compound, space group, theory, remark, energy of mixing from TiV5 and HfV5 in the Cmmm structure [meV/atom]
ordered Hf₀.₅Ti₀.₅V₅, "C2/m, no. 12", WC, doubtful: it includes the strain energy of another functional's geometry, 3.868